formula & case & functional & result \\
\hline
bare anatase TiO2(101) & recoil ejection of O from the surface, cell 1.16 nm², 0 K, highest O in the slab (2 O-Ti bonds to the surface) recoiling with 9.531 eV at 25° from the outward normal, azimuth random and open, single trajectory & r²SCAN molecular dynamics & restoring force on the oxygen atom at t = 6.16 fs 6.08 eV/Å; restoring force on the oxygen atom at t = 12.83 fs 2.99 eV/Å; restoring force on the oxygen atom at t = 23.12 fs 1.97 eV/Å; restoring force on the oxygen atom at t = 34.39 fs 1.21 eV/Å; restoring force on the oxygen atom at t = 51.13 fs 0.38 eV/Å \\
fluorinated bixbyite Y2O3(111), with 9.3 F per nm² & recoil ejection of O from the surface, kick along the outward normal to the O atom, which has 3 O-Y bonds to the surface and lies 0.35 Å below the highest atom, 1.94 nm² cell at 0 K, one trajectory after a recoil of 10.97 eV & r²SCAN molecular dynamics & restoring force on the oxygen atom at t = 50.41 fs 0.55 eV/Å; restoring force on the oxygen atom at t = 62.06 fs 0.37 eV/Å \\